Calculated properties

At the ωB97M-V//ωB97X-D3(BJ) level, gaseous GeF4(PMe3) (name: tetrafluoro(trimethylphosphine)germanium) shows a Ge 4s share of the extra electron's orbital in the fragmented anion of 38 %, a F 2p share of the extra electron's orbital in the fragmented anion of 35 %, a Ge 4p share of the extra electron's orbital in the fragmented anion of 21 %, a share of the extra electron's orbital in the fragmented anion that lies outside the free atoms' occupied shells of 5 % and a root-mean-square radius of the extra electron's orbital in the fragmented anion of 1.7 Å.